Simulation summary

We ran HSE06 on rhombohedral Ga₃Al₂P₂Sb₃ in #160 and found that its formation energy per atom is -0.4 eV atom⁻¹. When Rb2AuCl in R-3m is calculated with HSE06, the calculated band-gap energy is 3.2 eV. We ran HSE06 on SrGa4O7 in C2/c (+1.6% uniaxial strain along [001]) and found that its calculated band-gap energy is 4.4 eV. We ran r²SCAN on trigonal TiNbNi₂Zn₂ in #164 and found that its phonon-induced electrical resistivity parallel to the basal plane at 300 K is 26.08 uOhm cm, its phonon-induced electrical resistivity in the c direction at 300 K is 12.34 uOhm cm, its EPC constant λ is 0.300 and its electron mean free path (EMFP) at 300 K is 7.072 nm. When monoclinic Cs₃Rb₃Au₄I₂ in #12 is calculated with HSE06, the formation energy per atom is -0.7 eV atom⁻¹. We ran HSE06 on trigonal CaMg₅As₄ in #164 (biaxial ε_∥ = -3%, (101̄0) plane) and found that its lattice constant c is 13.43 Å, its crystal density is 3.572 g cm⁻³, its average nearest-neighbor distance ⟨d_NN⟩ is 2.663 Å, its minimum first-shell distance around Ca is 2.992 Å, its maximum distance from Ca to its first-shell neighbors is 3.082 Å and its ε_zz (z normal to the (101̄0) plane) is 2.346 %. We ran SevenNet-l3i5 (machine-learned potential) on tetragonal FePd₃ in #139 and found that its lowest ω_opt(Γ) (< 0 if imaginary) is 118.9 cm⁻¹. We ran N12-SX on FeB-type titanium monosilicide and found that its calculated band-gap energy is 0.0 eV. When it is measured, the band gap is 0 eV (metallic, no gap). When AgBi3Se6 in P-1 is calculated with r²SCAN, the volume is 28 Å^3/atom. We ran LDA on rhombohedral Ge₅SSe₃Te in #160 (external pressure of 6 GPa) and found that its lowest ω_opt(Γ) (< 0 if imaginary) is 45.17 cm⁻¹. When rhombohedral germanium carbide in #166 (biaxial ε_∥ = +1.5%, (101̄0) plane) is calculated with r²SCAN, the volume is 13 Å^3/atom. When cubic PO₂ in #204 is calculated with r2SCAN+D3(BJ), the calculated lowest direct bandgap is 3.819 eV. We ran DD-PBE0+SOC on monoclinic HgZn₃S₂Se₂ in #6 (uniaxial strain ε = +2% along [100]) and found that its calculated lowest direct bandgap is 1.652 eV. We ran PET-OMat-S (machine-learned potential) on Mo3As2P in P-62c and found that its formation energy per atom is -0.4 eV atom⁻¹. We ran PET-OMat-S (machine-learned potential) on rhombohedral In₂Al₅As₄Bi₃ in #160 and found that its shear modulus (VRH average) is 21.07 GPa, its VRH Young's modulus is 54.85 GPa, its single-crystal elastic constant C11 is 73.30 GPa, its single-crystal elastic constant C12 is 27.73 GPa, its single-crystal elastic constant C13 is 32.37 GPa and its single-crystal elastic constant C33 is 84.93 GPa. We ran MGGAC on cubic Co₃Si in #221 (+1.5% biaxial strain in (111), no Poisson relaxation) and found that its magnetic moment is 1.0 μB per atom. We ran GGA-PBEsol on trigonal Mg₃Pb₃Se₅Te in #156 and found that its volume is 32 Å^3/atom. When orthorhombic LaBr₂I in #63 is calculated with HSE06 (remark: doubtful: it relaxed to a cell whose proportions differ from the given one's by over 8%), the volume is 38 Å^3/atom. We ran HISS+SOC on monoclinic Cs₅F₄Cl in #12 (under +3.38% shear between [100] and [010]) and found that its calculated lowest direct bandgap is 7.179 eV. When trigonal CaMg₇O₈ in #156 is calculated with GGA-PBEsol, the elastic Debye temperature θ_D is 482.4 K. We ran HSE06 on rhombohedral Rb₄PI in #166 and found that its B_0 is 8 GPa. We ran GGA-PBEsol on Li3H3As2 in Pm and found that its CBM effective mass is 0.57 m₀. We ran PET-OMat-S (machine-learned potential) on orthorhombic Ag₂SnGeTe₄ in #42 and found that its shear modulus (VRH average) is 9.58 GPa, its VRH Young's modulus is 25.74 GPa, its Voigt-Reuss-Hill Poisson ratio ν_VRH is 0.343, its longitudinal sound velocity v_l (polycrystalline) is 2.668 km/s, its polycrystalline shear wave velocity is 1.304 km/s and its elastic Debye temperature θ_D is 134.9 K. When AlWCN in P3m1 is calculated with GGA-PBEsol, the direction-averaged resistivity scaling figure of merit (ρ_0λ) is 23.14 10⁻¹⁶ Ω m², the ρ_0λ within the basal plane is 21.82 10⁻¹⁶ Ω m², the ρ_0λ along c is 26.33 10⁻¹⁶ Ω m², the Voigt-Reuss-Hill Poisson ratio ν_VRH is 0.360, the longitudinal sound velocity v_l (polycrystalline) is 6.103 km/s and the polycrystalline shear wave velocity is 2.854 km/s.